{"formula": "LaScPt₂Zn", "sg": "I4̄m2", "case": "+3% equibiaxial strain in (001)", "xc": "PBEsol", "wavenumber of the lowest-lying optical phonon at the Brillouin zone centre (negative if imaginary) [cm^-1]": 67.72}
{"formula": "LaTeF", "sg": "R3̄m", "xc": "PBEsol", "wavenumber of the lowest-lying optical phonon at the Brillouin zone centre (negative if imaginary) [cm^-1]": 14.14, "orientation-averaged phonon thermal conductivity at 300 K [W/m-K]": 1.920, "κ_lat ⊥ c at 300 K [W/m-K]": 2.021, "κ_L,c(300 K) [W/m-K]": 1.716, "lattice thermal conductivity (κ_xx + κ_yy + κ_zz)/3 at 300 K with one isotope per element [W/m-K]": 1.926}
{"formula": "Ta₂Pb", "sg": "I4/mmm", "case": "-3.6% equibiaxial strain in (110)", "xc": "LDA", "wavenumber of the lowest-lying optical phonon at the Brillouin zone centre (negative if imaginary) [cm^-1]": 114.9}
{"formula": "CaAlSi", "sg": "Cmcm", "xc": "PET-OMat-S (machine-learned potential)", "wavenumber of the lowest-lying optical phonon at the Brillouin zone centre (negative if imaginary) [cm^-1]": 143.3}
{"formula": "Pt2Cu2AsPS4", "sg": "Cm", "xc": "PBEsol", "wavenumber of the lowest-lying optical phonon at the Brillouin zone centre (negative if imaginary) [cm^-1]": 84.80}
{"formula": "SrAgIn", "sg": "Imm2", "case": "-2.25% (001) biaxial strain, out-of-plane dimension fixed", "xc": "PBEsol", "wavenumber of the lowest-lying optical phonon at the Brillouin zone centre (negative if imaginary) [cm^-1]": 70.04}
{"formula": "PbSi₃Ge₄", "sg": "R3m", "xc": "r2SCAN", "remark": "metallic, and in good metals electrons carry most of the heat; the lattice part leaves out scattering by electrons, so may be too high", "wavenumber of the lowest-lying optical phonon at the Brillouin zone centre (negative if imaginary) [cm^-1]": 35.96, "orientation-averaged phonon thermal conductivity at 300 K [W/m-K]": 11.79, "κ_lat ⊥ c at 300 K [W/m-K]": 15.97, "lattice thermal conductivity (κ_xx + κ_yy + κ_zz)/3 at 300 K with one isotope per element [W/m-K]": 14.26}
{"formula": "NbSbP₂O₁₀", "sg": "P4mm", "case": "-1.6% equibiaxial strain in (001)", "xc": "r2SCAN", "wavenumber of the lowest-lying optical phonon at the Brillouin zone centre (negative if imaginary) [cm^-1]": -123.3, "mean clamped-ion dielectric constant": 3.647, "static refractive index n(0) averaged over directions": 1.910, "refractive index difference n_e − n_o": 0.021}
{"formula": "Heusler HfPd₂Sn", "sg": "Fm3̄m", "xc": "MACE-MPA-0 (machine-learned potential)", "wavenumber of the lowest-lying optical phonon at the Brillouin zone centre (negative if imaginary) [cm^-1]": 96.57}
{"formula": "NbRh₃In₂", "sg": "P4/mmm", "xc": "HSE03", "wavenumber of the lowest-lying optical phonon at the Brillouin zone centre (negative if imaginary) [cm^-1]": 80.07}
{"formula": "calcium metagermanate perovskite", "sg": "Pnma", "case": "+1% uniaxial deformation along [001]", "xc": "PBEsol", "wavenumber of the lowest-lying optical phonon at the Brillouin zone centre (negative if imaginary) [cm^-1]": 139.4, "mean clamped-ion dielectric constant": 4.577, "static refractive index n(0) averaged over directions": 2.139}
{"formula": "MgCd₂AsClI₂", "sg": "Pm", "xc": "PBEsol", "wavenumber of the lowest-lying optical phonon at the Brillouin zone centre (negative if imaginary) [cm^-1]": 25.26}